compound, theory, remark, electron barrier [eV], hole barrier [eV]
Au(100)/SnF4(001) interface, r2SCAN+rVV10 with HSE06 band edges, this method failed a lab check: a barrier's change between two metals on one substrate, 0.0428, 5.50